First-principles data

compound  space group  case  functional  result
CuRb2Cl3  No. 139  -  PBEsol  lowest optical phonon frequency at Γ (imaginary shown as negative) -98.35 cm-1; direction-averaged optical dielectric constant 3.021; mean long-wavelength refractive index 1.738; birefringence (ne − no) 0.075
silver aluminate (AgAlO2)  No. 33  -  r2SCAN  E_onset (α = 10 μm⁻¹) 4.142 eV; reflectivity R(λ = 589 nm) 11.39 %; refractive index at 589 nm 2.012; optical constant k at λ = 589 nm 0.104; refractive index at 193 nm 2.086; optical constant k at λ = 193 nm 0.541
AgCo8Nb3  No. 156  at 12 GPa  BEEF-vdW  magnetic moment 0.2 μB per atom
AlIr6Co  No. 123  -  PBEsol  DOS within ~0.4 eV of EF 0.820 states/eV per atom
CoCsS2  No. 71  (100) plane strained biaxially by -0.75%  r2SCAN  unit cell dimension a 5.391 Å; b 7.125 Å; c-axis lattice parameter 12.04 Å; mass density 3.675 g/cc; mean NN distance 2.532 Å; min. Co–1NN distance 2.208 Å
C20H16Br2  No. 2  (001) plane strained biaxially by +1.6%  HSE06+D3  computed energy band gap 4.3 eV
Ni5Lu  No. 191  -  LDA  magnetic moment 0.0 μB per atom
Ru2MnMg  No. 166  -  PBEsol  unit cell dimension a 4.230 Å; c-axis lattice parameter 10.33 Å; mass density 8.760 g/cc; mean NN distance 2.579 Å; min. Mg–1NN distance 2.587 Å; longest Mg–X distance (X = first-shell neighbor) 2.588 Å